Simulation summary

Mo(110) with a terrace F density of 0.9 per nm², etch step *MoO2 + *F → MoO2F(g) (the Mo is an adatom, and takes F from the terrace), lateral cell area of 1.12 nm²
functional: rev-vdW-DF2//r2SCAN+rVV10
remark: not checked against measurements
ΔE‡: 0.51 eV
backward barrier from the adsorbed product state: 0.16 eV

an isolated pair of neutral Sn and Tl atoms, lowest electronic state found, relative to the separate atoms
functional: scalar-relativistic r2SCAN
remark: not checked against measurements
pair interaction energy at an interatomic distance of 0.4 Å: 8776.3 eV
pair interaction energy at an interatomic distance of 0.45 Å: 6144.0 eV
pair interaction energy at an interatomic distance of 0.5 Å: 4455.9 eV
pair interaction energy at an interatomic distance of 0.6 Å: 2510.6 eV
pair interaction energy at an interatomic distance of 0.7 Å: 1457.1 eV
pair interaction energy at an interatomic distance of 0.8 Å: 872.6 eV

monoclinic gallium(III) oxide, F-C pair (F_O–C_O), charge 0, spin 1/2, on the O site with 3 Ga at a mean 1.91 Å and the O site with 3 Ga at a mean 1.87 Å, about C1 symmetry, nucleus: Ga with 1 C at 1.87 Å and 3 O at 1.87 to 1.90 Å, 1.87 Å from the atom with the most spin
functional: PBEsol on HSE06 geometries
remark: this charge is never the stable one; the isotropic part lacks core polarization
Fermi contact term for ⁶⁹Ga: -168 MHz
dipolar hyperfine coupling T(⁶⁹Ga) (A∥ = A_iso + 2T): 6.65 MHz

amorphous In-Ga oxide (In:Ga = 3:1), In atom (bonded to 5 O; 3.50 Å from the defect) at an O vacancy holding one H (charge +1; as H on metal; the missing O was bonded to 1 In and 2 Ga; nearest metals Ga at 2.1 Å, In at 2.3 Å, Ga at 2.7 Å, Ga at 3.3 Å and In at 3.5 Å)
functional: HSE06 on r2SCAN geometries
remark: such values missed their lab check, which had only other elements; a learned potential made the glass
¹¹⁵In NQCC (C_Q): -206 MHz

gas-phase reaction Si(OCH3)3(CH2CH2CH3) + SiH3NHSiH3 → Si(OCH3)2(N(SiH3)2)(CH2CH2CH3) + CH3OH, second reactant: a molecular model of an imide bridge; surface modeled: silicon nitride
functional: transition-state theory with Eckart tunneling on ωB97M-V//ωB97X-D3(BJ)
remark: not checked against measurements
log10 of the per-collision reaction probability at 100 °C in the high-pressure limit: -26.0
log10 of the per-collision reaction probability at 200 °C in the high-pressure limit: -22.2
log10 of the per-collision reaction probability at 300 °C in the high-pressure limit: -19.6
log10 of the per-collision reaction probability at 400 °C in the high-pressure limit: -17.8

RuH(CO)2 + CO⁺ product channel in the gas-phase dissociation of RuH(CO)3⁺
functional: ωB97M-V//ωB97X-D3(BJ)
remark: not checked against measurements
fragmentation energy at 0 K: 8.52 eV

amorphous SiO2 with 4.1 OH per nm², band of the Si-H stretch of SiH2 bonded to two O (2 modes per cell) at the reacting site after the step O-H* + O-SiH3* → (O)2SiH2* + H2 (earlier: SiH3(NiPr2) binds at O-H and loses NiPr2 as HNiPr2), 1.5 nm² cell
functional: r2SCAN+rVV10
remark: not checked against measurements; one small patch, and a learned potential made the glass; the product may have lower forms
integrated IR absorption intensity per cell, polarised along the surface normal: 75 km/mol

diamond cubic Si [Fd-3m], Ge on Si's site next to interstitial C, charge +1, spin 1/2, about Cs symmetry, nucleus: Si with 1 C at 1.77 Å and 2 Si at 2.29 Å, 1.77 Å from the atom with the most spin
functional: DD-PBE0 on HSE06 geometries
remark: sensitive to the k-mesh; rough, as it's sensitive to the k-mesh; the isotropic part lacks core polarization
²⁹Si a_iso: 27.7 MHz
anisotropic HF interaction constant b for ²⁹Si (defined by A∥ = a + 2b): 0.11 MHz

Ti at the Ru(0001)/β-Si3N4(0001) coincidence interface, area per solute 1.58 nm², supercell with 25:3 surface cells, rotation angle 30°, in-plane strains in Si3N4 of 2.6% and 2.6%
functional: DFT (PBEsol)
remark: the same calculation in r2SCAN missed its lab check; an idealized interface, with no sites tried inside the Si3N4
Rice-Wang change in cleavage work per impurity atom (negative when embrittling), impurity left on the Ru side of the cleaved interface: 0.64 eV

otherwise H-covered GaN(0001) surface at −3.0% biaxial in-plane strain, reaction CH3* + H* → CH4(g) (recombinative desorption) at two neighbouring top atoms (Ga-CH3 and Ga-H), 3/4 ML H, 0.99 nm² supercell
functional: rev-vdW-DF2//r2SCAN+rVV10
remark: r2SCAN+rVV10 missed its lab check on barriers
forward reaction barrier, Ea,fwd: 2.32 eV
backward barrier from the adsorbed products: 0.48 eV

zinc-blende gallium(III) arsenide, vacant As site (Va_As), charge 0, spin 1/2, about Cs symmetry, nucleus: As with 4 Ga at 2.44 to 2.51 Å, 5.99 Å from the atom with the most spin, mean of 2 alike
functional: PBEsol on HSE06 geometries
remark: this charge is never the stable one; the isotropic part lacks core polarization; in a test radical the isotropic part was over 25% off the all-electron value
⁷⁵As isotropic hfcc: 119 MHz
⁷⁵As dipolar hyperfine coupling A_dip (A∥ = A_iso + 2A_dip): 6.23 MHz

nickel monosilicide (NiSi) [Pnma, orthorhombic], single Si self-diffusion hop by the vacancy mechanism, hop length 3.16 Å, hop vector (-0.5, 0, 0.33) in units of the lattice vectors a, b, c
functional: RPBE
remark: not checked against measurements
saddle-point energy relative to the initial state: 1.41 eV

single gas-phase pair of neutral Be and Cr atoms, lowest-energy state found, ratio of the interatomic potential to the unscreened nuclear repulsion
functional: scalar-relativistic r2SCAN
remark: not checked against measurements
screening function φ(0.07 Å): 0.610
screening function φ(0.1 Å): 0.513
screening function φ(0.125 Å): 0.451
screening function φ(0.15 Å): 0.400
screening function φ(0.2 Å): 0.315
screening function φ(0.25 Å): 0.247

adsorbate-free W(110), intact adsorbed B2H6, surface coverage 0.88 nm⁻²
functional: r2SCAN on r2SCAN+rVV10 geometries
remark: partly dissociated, with a bond stretched by over 18%; at best metastable, as a reacted form is lower
work function Φ of the adsorbate/substrate system: 4.90 eV

zircon-type hafnium orthosilicate, Si on the Hf site (Si_Hf), charge 0, Cs symmetry, local vibrational mode: the highest of 4, mostly of atoms other than the defect's Si, in a phonon gap
functional: r2SCAN meta-GGA
remark: its lab check passed, but had no case like this; the structure may be metastable in r2SCAN
mode frequency (harmonic): 845 cm^-1

SiH3 adsorbed on Ni-terminated δ-Ni2Si(100) (axes b < a < c), simulation cell of 1.05 nm² in the surface plane
functional: rev-vdW-DF2
work function at a coverage of 1.0 per nm²: 4.89 eV
q_Bader per adsorbate (average, 1.0 nm⁻²): 0.14 e
work function at a coverage of 1.9 per nm²: 4.84 eV
q_Bader per adsorbate (average, 1.9 nm⁻²): 0.13 e
work function at a coverage of 2.9 per nm²: 4.82 eV
q_Bader per adsorbate (average, 2.9 nm⁻²): 0.13 e

reaction HCOOH* → HCO* + OH* on Ru(0001) precovered with 1.9 (EtCp) per nm², simulation cell of 1.59 nm² in the surface plane
functional: harmonic transition-state theory on r2SCAN+rVV10//rev-vdW-DF2
remark: the same calculation in rev-vdW-DF2 missed its lab check on clean surfaces' barriers; an adsorbed state may be short-lived
log10 of the site-normalized backward rate constant in s⁻¹ at unit coverages, 300 °C: 5.8

alpha-Al2O3 [R-3c], C on Al's site next to Cl on O's site, charge +2, atom: Cl with 3 Al at 2.15 to 2.28 Å, 1 C at 2.60 Å and 6 O at 2.62 to 2.72 Å, part of the defect
functional: r2SCAN ΔSCF
remark: such values missed their lab check, which had only other elements
Cl 2p binding energy minus that of chlorine substituting for oxygen in charge state +1: -0.93 eV
initial-state Cl 2p binding-energy shift with respect to the Cl_O defect with charge +1: -0.89 eV
final-state relaxation contribution to the Cl 2p BE shift (reference: Cl on the O sublattice at charge +1): -0.04 eV

gas-phase reaction RuCpI(CO)2 → RuCp(CO)2 + I
functional: CCSD(T)//PBE0-D3(BJ)
remark: not checked against measurements
bond dissociation energy at 298 K (as an enthalpy): 247.6 kJ mol⁻¹

single gas-phase pair of neutral P and Xe atoms, lowest state found, a positive value means Xe is the positive end of the dipole
functional: scalar-relativistic r2SCAN
net electric dipole at a pair distance of 1.2 Å: 1.86 D
net electric dipole at a pair distance of 1.3 Å: 1.99 D
net electric dipole at a pair distance of 1.4 Å: 2.28 D
net electric dipole at a pair distance of 1.5 Å: 2.60 D
net electric dipole at a pair distance of 1.6 Å: 2.90 D
net electric dipole at a pair distance of 1.8 Å: 3.34 D

beta-silicon nitride, N on the Si site (N_Si), charge 0, spin 1/2, about C1 symmetry, nucleus: N with 1 N at 1.41 Å and 2 Si at 1.79 to 1.82 Å, 1.41 Å from the atom with the most spin
functional: HSE06 hybrid DFT
principal component of A(¹⁴N) with the smallest absolute value: -2.43 MHz
¹⁴N A-tensor eigenvalue of intermediate magnitude: -2.96 MHz
largest-magnitude principal value of the ¹⁴N hyperfine tensor: 21.1 MHz
core spin-polarisation contribution to the ¹⁴N Fermi contact term: -6.97 MHz

amorphous In-Ga-O with In:Ga = 1:2, Ga atom (bonded to 4 O at 1.82 to 1.85 Å), quenched structure 1, no defects
functional: HSE06 on r2SCAN geometries
remark: such values missed their lab check; a learned potential made the glass
C_Q (e²qQ/h) of ⁷¹Ga: 20.4 MHz

niobium metal (Nb) [Im-3m, cubic], I on a lattice site (I_Nb)
functional: LAK + defect scattering theory
residual resistivity per atomic percent in the dilute limit: 6.47 μΩ cm per at.%

an O vacancy in amorphous InGaZnO4 of low density (5.53 g/cm³), 168-atom sample no. 6, Fermi level at the conduction band minimum, against ½O2
functional: HISS
remark: a learned potential made the glass; not checked against measurements; corrected for the glass's own relaxation
min. E_f over sites (charge state +2): 3.33 eV

Si0.5Ge0.5(100) (2×1) reconstruction with one H on each atom of the dimers, etch step (*Ge)2(*SiH)GeF + HF(g) → (*Ge)2GeF2 + *SiH2 (HF breaking the Ge-Si dimer bond), lateral cell area of 1.22 nm²
functional: r2SCAN+rVV10
remark: not checked against measurements; one random arrangement of the alloy
ΔE_ads before reaction (negative if bound): -0.48 eV
reaction energy from the separated reactants to the product: -0.82 eV

aqueous [WF5(H2O)], octahedral, doublet
functional: B3LYP-D4/C-PCM with 12 explicit outer waters
remark: a species often fell apart among outer waters
mean length of the W–F bonds: 1.913 Å
average W–Ow bond distance: 1.973 Å
number of solute–outer water hydrogen bonds with the solute as donor: 2
H-bond count with outer waters (solute as acceptor): 3

substitutional N at the O site in a-InGaZnO with In:Ga:Zn = 1:3:2, charge +1, as N bonded to an O, with O bonded to Ga at 1.86 Å, Zn at 2.04 Å, and N bonded to Ga at 1.95 Å, Zn at 1.99 Å, In at 2.27 Å
functional: r2SCAN meta-GGA
remark: a learned potential made the glass
O-N bond length: 1.558 Å
highest harmonic vibrational frequency of the defect atoms (host fixed): 719 cm^-1
Bader charge of that O: -0.93 e
Bader charge of that N: -0.90 e

B4 zinc(II) oxide, H-Cu pair (H_i–Cu_Zn), charge 0, atom: O with 3 Zn at 1.94 Å and 1 Cu at 2.28 Å, 2.3 Å from the defect
functional: PBEsol ΔSCF on r2SCAN geometries
remark: such values missed their lab check
EB(O 1s) − EB(O 1s, perfect crystal): -0.56 eV

In-Ga-Zn oxide (amorphous, 3:1:1 metal atomic ratio), Zn atom (bonded to 4 O; 2.98 Å from the defect) at interstitial H (charge -1; as H on metal; nearest metals In at 1.9 Å, In at 1.9 Å, Ga at 2.7 Å, Zn at 3.0 Å and Zn at 3.0 Å)
functional: LAK on r2SCAN geometries
remark: such values missed their lab check; a learned potential made the glass; usually not the lowest form at this charge; includes a lasting rearrangement of the glass; the sign means little, as η is near 1
⁶⁷Zn quadrupolar coupling constant C_Q: -25.4 MHz

the gas-phase reaction LaEtCl2 → LaCl2 + Et
functional: a collision-limit estimate on r2SCAN-D4//PBE0-D3(BJ)
remark: not checked against measurements
upper limit of log10 k∞ (k∞ in s⁻¹) at 200 °C: -8.7
upper limit of log10 k∞ (k∞ in s⁻¹) at 300 °C: -3.8
upper limit of log10 k∞ (k∞ in s⁻¹) at 400 °C: -0.4

gaseous Si(nPr)Cl3, name: trichloro(propyl)silane
functional: B2GP-PLYP-D3(BJ)//ωB97X-D3(BJ)
adiabatic electron affinity: 0.25 eV

In-Ga-Zn oxide (amorphous, 2:1:1 metal atomic ratio), Zn atom (bonded to 4 O; 2.85 Å from the defect) at an O vacancy holding one H (charge +1; as H on metal; the missing O was bonded to 1 Ga and 2 Zn; nearest metals Ga at 1.9 Å, Zn at 2.0 Å, Zn at 2.8 Å, Zn at 3.0 Å and Zn at 3.3 Å)
functional: r2SCAN meta-GGA
remark: not checked against measurements; a learned potential made the glass; without the cell's charged background, about 0.2 eV higher per unit of positive charge; with the core hole its sign may differ
initial-state ΔBE(Zn 1s) vs. the Zn mean in the defect-free film: -0.08 eV
initial-state chemical shift of the Zn 1s XPS binding energy from the same atom's defect-free value: -0.09 eV